DFT results

compound & symmetry & functional & result \\
\hline
MnCeRbSe$_3$ & Cmcm, #63 & r2SCAN+rVV10 & electron density of states mass 8.9 m_e; effective density of conduction states at 300 K 6.7e+20 per cm³; distance to the next conduction band of its spin 0.00 eV; hole density of states mass 27 m_e; effective density of valence states at 300 K 3.6e+21 per cm³; distance to the next valence band of its spin 0.00 eV \\
BaCr$_2$Se$_4$O$_{12}$ & P$\bar{1}$, #2 & r2SCAN+U & field gradient Vzz (Ba) 10.9 ×10²¹ V/m²; field gradient's asymmetry (Ba) 0.71; quadrupole coupling size (Ba) 62.2 MHz; highest NQR line (Ba) 33.6 MHz \\